MACE-MPA-0 (machine-learned potential) gives the neutral barium vacancy (8-fold site) in tetragonal Ba3GeO5 (space group I4/mcm) (36-atom cell, from the pure elements) a ΔEf of 5.60 eV.
PBE+D3(BJ) gives a sheet of VPtSSe3 (space group Pm) (1 layer) a magnetic moment of 0.15 μ_B/atom.
r²SCAN gives the neutral silicon vacancy (site 2 of 4) in orthorhombic TiTaSi4 (space group Amm2) (30-atom cell) an average outward relaxation of the first-neighbor shell around the defect of -0.059 Å and a maximum change in position of a host atom of 0.279 Å.
MACE-MPA-0 (machine-learned potential) predicts that monoclinic Pt3Au2Cu (space group C2/m) has a bulk modulus of 195 GPa.
PBEsol gives a (1 0 0)-oriented tetragonal Cd2ZnS2Se surface (space group I-4m2) (8.1 Å film) an average nearest-neighbor distance of 2.409 Å, a z_max − z_min of the slab's atomic positions of 6.693 Å and a shortest interatomic distance of 2.279 Å.
SevenNet-0+D3(BJ) (machine-learned potential) gives a neutral B vacancy in cubic BAs (space group F-43m) (54-atom cell, B-rich) a ΔEf of 0.72 eV.
PBEsol+SOC predicts that orthorhombic ordered TaAs0.5P0.5 (space group Imm2) (remark: doubtful: the average over energy may be far from the value at the Fermi level itself, and can even change the other way) has a D(E) averaged from about 0.4 eV below to about 0.4 eV above EF of 0.203 states/eV per atom.
PBEsol predicts that a (10-10)-cut slab of ZnO (about 8 Å thick, with S for the outermost O) has an average nearest-neighbor distance of 2.000 Å, a thickness t measured between outermost atomic centres of 7.945 Å and a nearest-neighbour distance from a substitution site to the rest of the slab of 2.191 Å.